Simulation summary

- Si(110):H with a single H on every topmost Si atom, surface Si atom (bonded to 3 Si, and to O of the adsorbate; 0.1 Å above the adsorbate-free surface's top heavy atom) beside reacted hexafluoroacetylacetone (enol) (turned into C5H3F6O2 (with H from the slab, on Si)), surface concentration Γ = 0.80 nm⁻²: r²SCAN+rVV10 (remark: other products may be lower) shortest Si–Si bond 2.35 Å, upper end of the Si–Si bond-length range 2.37 Å, bond length between surface Si and adsorbate O 1.70 Å
- regular Si-O bond near the a-HfO₂/a-SiO₂ interface, 1.3 Å into the amorphous SiO2 from interface 1, total charge 0, reaction: among the atoms of Si-O + NH3, a step that breaks Hf-O, Hf-O, Si-O, Si-N and N-H and forms Si-N and O-H: HISS (remark: one path at one site in one model; may include a change elsewhere in the stack; not checked against measurements) reaction energy 0.36 eV